DFT results

AlGaN2 [P3m1] (1 + 1 superlattice) was studied in DFT (LDA), where its hole conductivity effective mass (directional harmonic mean) equals 0.666 m_0.
cubic LaAlO3 [Pm-3m] was studied in DFT (PBE) (remark: doubtful), where its hole conductivity effective mass (directional harmonic mean) equals 0.897 m_0.